First-principles data

A neutral Ag vacancy in KAgSe (potassium silver selenide) (space group P4/nmm) (supercell of 24 atoms) was studied in DFT-r2SCAN, where its average outward movement of the atoms coordinating the defect site equals 0.013 Å and its largest atomic shift in the host crystal equals 0.146 Å.

A neutral O vacancy (next to 2 Sn) in Ba4SrSn3O12 (barium strontium tin oxide) (space group Im-3m) (supercell of 40 atoms) was studied in DFT-PBEsol, where its average outward movement of the atoms coordinating the defect site equals 0.122 Å and its largest atomic shift in the host crystal equals 0.541 Å.

Within DFT-r2SCAN, neutral Cu on the Zr site in CuMnZrS4 (copper manganese zirconium sulfide) (space group Imma) (supercell of 28 atoms) is found to have an average outward movement of the atoms coordinating the defect site of -0.088 Å and a largest atomic shift in the host crystal of 0.129 Å.

Within DFT-PBEsol, a neutral Fe vacancy (next to 2 Fe, 2 Mn and 8 Ni) in Mn2Fe4PdNi5 (space group P2/m) (24-atom cell) is found to have an average outward movement of the atoms coordinating the defect site of -0.032 Å and a largest atomic shift in the host crystal of 0.181 Å.

Within DFT-r2SCAN, neutral Rh on the Si site (5-fold site) in MgLa2Rh4Si3 (magnesium lanthanum rhodium silicide) (space group P-4m2) (supercell of 30 atoms) is found to have an average outward movement of the atoms coordinating the defect site of 0.107 Å and a largest atomic shift in the host crystal of 0.456 Å.

A neutral Hf vacancy (site 2 of 3) in TiHf2N2O3 (space group Amm2) (supercell of 48 atoms) was studied in DFT-PBEsol, where its average outward movement of the atoms coordinating the defect site equals 0.064 Å and its largest atomic shift in the host crystal equals 0.271 Å.

A neutral O vacancy in AuCoO2 (space group R-3m) (28-atom cell) was studied in DFT-r2SCAN, where its average outward movement of the atoms coordinating the defect site equals -0.263 Å and its largest atomic shift in the host crystal equals 0.980 Å.

Within DFT-r2SCAN, neutral In on the Ru site in Y-Ru-In compound Y6RuIn2 (space group P-62m) (supercell of 54 atoms) is found to have an average outward movement of the atoms coordinating the defect site of 0.197 Å and a largest atomic shift in the host crystal of 0.211 Å.

Neutral P on the Al site (next to 3 As and 1 P) in Al6PAs5 (space group C222) (supercell of 48 atoms) was studied in DFT-HSE06, where its average outward movement of the atoms coordinating the defect site equals 0.055 Å and its largest atomic shift in the host crystal equals 0.142 Å.

A neutral Y-on-Al antisite in CaY2AlO (space group P4/mmm) (30-atom cell) was studied in DFT-r2SCAN, where its average outward movement of the atoms coordinating the defect site equals 0.046 Å and its largest atomic shift in the host crystal equals 0.093 Å.

A neutral Au vacancy (14-fold site) in Ca4Au3Sb (calcium gold antimonide) (space group I4/mmm) (supercell of 32 atoms) was studied in DFT-r2SCAN, where its average outward movement of the atoms coordinating the defect site equals 0.032 Å and its largest atomic shift in the host crystal equals 0.068 Å.

Within DFT-PBEsol, neutral Rh on the Mn site in Hf-Mn-Ir-Rh compound HfMnIrRh (space group F-43m) (supercell of 32 atoms) is found to have an average outward movement of the atoms coordinating the defect site of 0.080 Å and a largest atomic shift in the host crystal of 0.095 Å.

Within DFT-r2SCAN, a neutral Ta vacancy in TaNb5C3 (tantalum niobium carbide) (space group R3) (supercell of 36 atoms) is found to have an average outward movement of the atoms coordinating the defect site of 0.075 Å and a largest atomic shift in the host crystal of 0.080 Å.

A neutral Cd vacancy (site 3 of 4) in Zn2Cd4S3Te3 (space group P1) (supercell of 24 atoms) was studied in DFT-r2SCAN, where its average outward movement of the atoms coordinating the defect site equals -0.141 Å and its largest atomic shift in the host crystal equals 0.400 Å.

Within DFT-r2SCAN, a neutral O vacancy (site 1 of 3) in MoSrGeO5 (space group C2/c) (supercell of 32 atoms) is found to have an average outward movement of the atoms coordinating the defect site of -0.038 Å and a largest atomic shift in the host crystal of 0.117 Å.

A neutral Ta vacancy (12-fold site) in Ta5Sb4 (space group I4/m) (27-atom cell) was studied in DFT-r2SCAN, where its average outward movement of the atoms coordinating the defect site equals -0.038 Å and its largest atomic shift in the host crystal equals 0.088 Å.

Within DFT-r2SCAN, neutral Sb on the Cu site in Cu4InSb (copper indium antimonide) (space group F-43m) (supercell of 24 atoms) is found to have an average outward movement of the atoms coordinating the defect site of 0.088 Å and a largest atomic shift in the host crystal of 0.238 Å.

Within DFT-r2SCAN, a neutral As-on-P antisite (site 1 of 4) in In5GaP4As2 (space group P3m1) (36-atom cell) is found to have an average outward movement of the atoms coordinating the defect site of 0.061 Å and a largest atomic shift in the host crystal of 0.070 Å.

Neutral Te on the I site in HfTeHI (space group R3m) (supercell of 28 atoms) was studied in r2SCAN+D3(BJ), where its average outward movement of the atoms coordinating the defect site equals -0.010 Å and its largest atomic shift in the host crystal equals 0.050 Å.

Within DFT-r2SCAN, neutral Rh on the Al site (next to 10 Al and 1 Ru) in Ru-Rh-Al compound RuRhAl12 (space group Amm2) (supercell of 28 atoms) is found to have an average outward movement of the atoms coordinating the defect site of -0.093 Å and a largest atomic shift in the host crystal of 0.297 Å.

Neutral Mg on the Zn site (site 2 of 4) in Mg-Zn-Sn compound Mg3Zn8Sn (space group P3m1) (supercell of 36 atoms) was studied in DFT-r2SCAN, where its average outward movement of the atoms coordinating the defect site equals 0.046 Å and its largest atomic shift in the host crystal equals 0.105 Å.

A neutral Al vacancy (18-fold site) in ZrCrAlC (space group P-6m2) (32-atom cell) was studied in DFT-r2SCAN, where its average outward movement of the atoms coordinating the defect site equals 0.004 Å and its largest atomic shift in the host crystal equals 0.068 Å.

Within DFT-r2SCAN, neutral Se on the S site in Cd3S2Se (space group Immm) (supercell of 30 atoms) is found to have an average outward movement of the atoms coordinating the defect site of 0.062 Å and a largest atomic shift in the host crystal of 0.066 Å.

A neutral N vacancy (site 7 of 8) in In2GaAl5N8 (indium gallium aluminum nitride) (space group Cm) (supercell of 32 atoms) was studied in DFT-r2SCAN, where its average outward movement of the atoms coordinating the defect site equals -0.027 Å and its largest atomic shift in the host crystal equals 0.286 Å.

Within DFT-HSE06, a neutral O vacancy (site 3 of 3) in AgInSe2O8 (space group C2/m) (36-atom cell) is found to have an average outward movement of the atoms coordinating the defect site of -0.167 Å and a largest atomic shift in the host crystal of 0.550 Å.

A neutral As vacancy (next to 4 Ga) in In3Ga5As8 (indium gallium arsenide) (space group Fmm2) (supercell of 32 atoms) was studied in DFT-r2SCAN, where its average outward movement of the atoms coordinating the defect site equals -0.043 Å and its largest atomic shift in the host crystal equals 0.551 Å.

Within DFT-r2SCAN, a neutral Sn vacancy (site 3 of 3) in Sr2MgGa3Sn4 (space group P-4m2) (30-atom cell) (remark: doubtful: a label or description may not fit the structure that was computed) is found to have an average outward movement of the atoms coordinating the defect site of -0.745 Å and a largest atomic shift in the host crystal of 2.268 Å.

Within r2SCAN+D3(BJ), a neutral Se vacancy (site 3 of 7) in Ga6In2Se7S (space group P3m1) (supercell of 48 atoms) is found to have an average outward movement of the atoms coordinating the defect site of -0.353 Å and a largest atomic shift in the host crystal of 0.353 Å.

A neutral Ge vacancy (next to 3 Hf and 6 Ti) in HfTiGe (space group P31m) (27-atom cell) was studied in DFT-r2SCAN, where its average outward movement of the atoms coordinating the defect site equals -0.162 Å and its largest atomic shift in the host crystal equals 0.375 Å.

Within DFT-r2SCAN, a neutral Br vacancy in InSb2O4Br (space group P4/mmm) (supercell of 32 atoms) is found to have an average outward movement of the atoms coordinating the defect site of 0.016 Å and a largest atomic shift in the host crystal of 0.080 Å.

Neutral Mg on the Sb site (5-fold site) in MgLa2Ni4Sb3 (magnesium lanthanum nickel antimonide) (space group P-4m2) (supercell of 30 atoms) was studied in DFT-r2SCAN, where its average outward movement of the atoms coordinating the defect site equals 0.169 Å and its largest atomic shift in the host crystal equals 0.277 Å.

A neutral N vacancy in Ga2Sc4CN (space group P-3m1) (supercell of 32 atoms) was studied in DFT-r2SCAN, where its average outward movement of the atoms coordinating the defect site equals 0.094 Å and its largest atomic shift in the host crystal equals 0.167 Å.